Relaxed structures from a DFT study of La on Hf's site next to W on Hf's site in HfO2 (P21/c)

They can include metastable forms, forms that only their symmetry keeps from distorting, and reference structures, such as a clean host or a free molecule. Many lattices were held, and may come from another functional. Learned potentials proposed many of the starting structures, and made any amorphous part.

A supercell with the defect (46 Hf, 1 La, 96 O and 1 W atoms, net moment 1 μB), relaxed in HSE06:
144
Lattice="-4.2489 10.3633 -5.2169 4.2489 10.3633 5.2169 11.0918 -5.1816 -5.2374" pbc="T T T"
Hf 7.74 5.408 -8.895
O 6.163 6.538 -7.909
O 6.656 3.87 -7.729
O 6.654 9.038 -7.71
O 8.489 11.223 -7.052
O 8.442 0.889 -7.045
O 8.444 6.017 -6.987
O 3.366 6.051 -7.028
Hf 5.078 10.149 -6.751
Hf 5.082 4.978 -6.744
Hf 7.282 2.393 -6.305
Hf 2.198 7.552 -6.302
Hf 7.295 7.565 -6.303
O 9.024 -1.738 -6.051
O 3.905 3.475 -6
O 9.013 3.461 -6.035
O -1.161 8.576 -6.048
O 3.914 8.64 -6.025
O 9.02 8.643 -6.048
O 10.839 1.311 -5.363
O 10.836 6.438 -5.363
O 5.756 11.623 -5.355
O 10.841 11.619 -5.351
O 5.727 1.262 -5.33
O 0.635 6.431 -5.332
O 5.733 6.438 -5.32
O 0.609 11.646 -5.293
O 10.801 -3.993 -5.235
O 11.206 -1.131 -5.068
O 6.211 3.928 -5.105
O 1.116 9.115 -5.111
O 6.214 9.113 -5.111
O 8.042 1.725 -4.429
O 2.946 6.897 -4.408
O 8.037 6.927 -4.408
O 2.964 12.063 -4.433
O 8.055 12.094 -4.433
Hf 9.761 2.811 -4.159
Hf 9.763 7.99 -4.156
O -2.004 12.1 -4.196
Hf 4.665 13.165 -4.153
Hf 9.772 13.189 -4.154
Hf 9.746 -2.376 -4.135
Hf 4.639 2.803 -4.129
Hf -0.466 7.997 -4.142
Hf 4.65 8 -4.142
W -0.425 13.21 -4.093
Hf 6.872 0.219 -3.698
Hf 11.951 0.244 -3.71
Hf 1.735 5.398 -3.705
Hf 6.884 5.402 -3.705
Hf 11.988 5.386 -3.708
Hf 1.753 10.593 -3.702
Hf 6.882 10.586 -3.709
Hf 11.957 10.587 -3.721
Hf 6.878 15.755 -3.705
O 8.582 -0.863 -3.413
O 8.596 4.327 -3.438
O -1.644 9.48 -3.405
O 3.472 9.496 -3.421
O 8.601 9.51 -3.439
O 3.509 14.676 -3.414
O 8.595 14.68 -3.414
O 3.419 4.248 -3.335
O 5.304 1.336 -2.711
O 10.424 1.337 -2.746
O 5.307 6.524 -2.723
O 10.423 6.515 -2.747
O 0.197 6.569 -2.723
O 0.173 11.743 -2.741
O 5.311 11.694 -2.749
O 10.398 11.721 -2.729
O 5.311 16.867 -2.728
O 0.527 3.991 -2.65
O 5.818 -1.356 -2.517
O 10.894 3.841 -2.516
O 5.79 3.863 -2.496
O 5.788 9.031 -2.506
O 10.885 9.031 -2.522
O 0.675 9.065 -2.497
O 0.623 14.171 -2.538
O 5.806 14.201 -2.516
O 2.515 0.658 -1.847
O 7.611 0.873 -1.813
O 2.48 5.994 -1.776
O 7.608 6.039 -1.812
O 12.732 6.044 -1.825
O 2.486 11.23 -1.817
O 7.614 11.23 -1.814
O 2.494 16.38 -1.796
Hf 4.241 -0.248 -1.553
Hf -0.958 5.002 -1.54
Hf 4.277 5.026 -1.538
Hf 9.335 4.963 -1.543
Hf -0.912 10.142 -1.521
Hf 4.217 10.147 -1.542
Hf 9.336 10.153 -1.541
Hf -0.892 15.338 -1.51
Hf 4.237 15.321 -1.536
Hf 6.439 2.381 -1.069
Hf 11.568 2.382 -1.098
La 1.38 2.466 -1.145
Hf 1.321 7.566 -1.094
Hf 6.462 7.57 -1.091
Hf 11.558 7.555 -1.112
Hf 1.317 12.723 -1.084
Hf 6.439 12.736 -1.095
Hf 1.336 17.916 -1.081
O 8.172 3.455 -0.822
O 13.281 3.467 -0.817
O 3.049 8.632 -0.809
O 8.182 8.625 -0.841
O 3.028 13.821 -0.824
O 3.367 3.431 -0.645
O 4.88 11.616 -0.165
O 4.896 6.433 -0.111
O 9.992 6.427 -0.138
O 10.482 3.923 0.092
O 0.238 9.113 0.108
O 5.352 9.086 0.097
O 10.481 9.114 0.085
O 0.232 14.294 0.086
O 5.356 14.282 0.07
O 0.273 19.451 0.113
O 5.475 3.902 0.197
O 2.075 6.873 0.79
O 7.202 6.904 0.791
O 12.269 6.92 0.795
O 2.046 12.07 0.78
O 7.167 12.086 0.813
O 2.067 17.261 0.806
Hf 3.754 13.173 1.049
Hf 3.781 7.977 1.086
Hf 8.937 7.974 1.059
Hf 6.047 5.411 1.526
Hf 6.021 10.535 1.499
O 7.778 9.469 1.74
O 2.664 4.264 1.778
O 2.586 9.452 1.815
O 2.507 14.643 1.799
O 4.371 11.619 2.372
O 4.443 6.49 2.494
O 4.914 8.992 2.706
Hf 3.373 10.152 3.691
